rVV10 predicts that a neutral Bi-on-Sb antisite (site 2 of 2) in Bi4Sb2SeTe8 (P3m1) (45-atom cell) has a calculated ε(lowest unoccupied) − ε(highest occupied) of 0.169 eV.
PBEsol gives B replacing Ga (next to 1 P and 3 Sb) in monoclinic Ga$_4$Al$_2$P$_3$Sb$_3$ (Pm) (1 out of 8) a calculated ε(lowest unoccupied) − ε(highest occupied) of 0.000 eV.
PBEsol gives a neutral Hg-on-Te antisite (next to 3 Cd and 1 Zn) in rhombohedral Cd$_4$HgZnTe$_6$ (R3) (simulation box of 24 atoms) a calculated ε(lowest unoccupied) − ε(highest occupied) of 0.107 eV.
PBEsol predicts that a neutral P vacancy (site 2 of 2) in Al7P2As3Sb2 (R3m) (56-atom cell) has a calculated ε(lowest unoccupied) − ε(highest occupied) of 0.000 eV.
HSE06 gives Au replacing As in rhombohedral GeAs$_2$Te$_4$ (R$\bar{3}$m) (1 out of 8) a calculated ε(lowest unoccupied) − ε(highest occupied) of 0.000 eV.
PBEsol gives Mg replacing Si (site 4 of 11) in monoclinic Ge$_3$Si$_{11}$ (Cm) (x_Mg = 4.55%) a calculated ε(lowest unoccupied) − ε(highest occupied) of 0.000 eV.
HSE06 predicts that a neutral Al interstitial in La5Ru3Al2 (I213) (40-atom cell) has a calculated ε(lowest unoccupied) − ε(highest occupied) of 0.000 eV.
r²SCAN predicts that Si replacing In in rhombohedral InGa$_5$P$_6$ (R3) (1 out of 4) has a calculated ε(lowest unoccupied) − ε(highest occupied) of 0.000 eV.
PBEsol predicts that a neutral P vacancy in tetragonal B$_4$P$_2$AsSb (P$\bar{4}$m2) (simulation box of 32 atoms) has a calculated ε(lowest unoccupied) − ε(highest occupied) of 0.000 eV.
HISS+SOC gives a neutral S vacancy (site 1 of 5) in a sheet of Ta$_2$Mo$_3$S$_{10}$ (simulation box of 30 atoms) a calculated ε(lowest unoccupied) − ε(highest occupied) of 0.019 eV.
HSE06 predicts that Br replacing Te (site 3 of 4) in trigonal MgCd$_5$Se$_2$Te$_4$ (P3m1) (1 out of 12) has a calculated ε(lowest unoccupied) − ε(highest occupied) of 0.000 eV.
r²SCANh predicts that Re replacing Bi in tetragonal bismuth oxyselenide (I4/mmm) (1 out of 18) has a calculated ε(lowest unoccupied) − ε(highest occupied) of 0.661 eV and a total magnetic moment per cell of 2 μB.
HSE06 predicts that Re substituting for Ga (site 2 of 2) in γ-GaSe (R3m) (25% Re) (remark: doubtful: the k-points may have missed a band edge, or a crossing of bands) has a calculated ε(lowest unoccupied) − ε(highest occupied) of 0.049 eV.
HSE06 gives a neutral P vacancy (site 1 of 3) in triclinic Ga$_7$P$_3$AsSb$_3$ (P1) (simulation box of 42 atoms) a calculated ε(lowest unoccupied) − ε(highest occupied) of 0.000 eV.
vdW-DF3-opt2 predicts that Pt substituting for Sn in stannite Cu2CdSnS4 (I-42m) (1 in 5) has a calculated ε(lowest unoccupied) − ε(highest occupied) of 0.000 eV.
HSE06 predicts that As replacing Se in trigonal Sn$_3$SeTe$_2$ (P$\bar{3}$m1) (1 out of 4) has a calculated ε(lowest unoccupied) − ε(highest occupied) of 0.000 eV.